Calculations on Rb2Pd3S4 (Fddd, No. 70) with r2SCAN+rVV10 yield a formation energy from the elements of -0.85 eV/atom.

With r2SCAN+U, we obtain for SrBi6V4O20 (P-1, No. 2) a formation energy from the elements of -2.07 eV/atom.

With r2SCAN, we obtain for Rb16SrHg7F32 (P4/mmm, No. 123) a formation energy from the elements of -2.50 eV/atom.

Calculations on Ca2GdO3 (P-3m1) with HSE06 yield a formation energy from the elements of -2.88 eV/atom.

With HSE06, we obtain for LiTl2CuSe4 (I-4) a formation energy from the elements of -0.52 eV/atom.

Calculations on ZnB2C8N8 (P-3m1, No. 164) with r2SCAN+rVV10 yield a formation energy from the elements of 0.21 eV/atom.

With r2SCAN, we obtain for SrIrGe3 (I4mm, No. 107) a formation energy from the elements of -0.58 eV/atom.

With r2SCAN, we obtain for Nd2Tc2O7 (Fd-3m) a formation energy from the elements of -2.66 eV/atom.

With r2SCAN, we obtain for SmAg3Se3 (R-3, No. 148) a formation energy from the elements of -0.86 eV/atom.

With r2SCAN, we obtain for Ti6C3N2H (C2/m, No. 12) a formation energy from the elements of -1.32 eV/atom.

Calculations on Y2TiN3 (I4/mmm) with r2SCAN yield a formation energy from the elements of -1.77 eV/atom.

Calculations on Zn2InGaO5 (P6_3/mmc, No. 194) with r2SCAN yield a formation energy from the elements of -1.82 eV/atom.

Calculations on AuIr7N16 (P1, No. 1) with r2SCAN yield a formation energy from the elements of 0.44 eV/atom.

Calculations on SiCCl3F3 (P2_1/c, No. 14) with HSE06 yield a formation energy from the elements of -1.64 eV/atom.

Calculations on L10 NiPt (P4/mmm, No. 123) with OFR2 yield a formation energy from the elements of -0.10 eV/atom. Experimentally, Pt0.5Ni0.5 (alloy, Fm-3m) has a formation enthalpy of -9.264 kJ/mol (298 K, solid solution, from solid Pt and Ni).

With r2SCAN, we obtain for Pb3CdNb2O9 (Cm, No. 8) a formation energy from the elements of -2.08 eV/atom.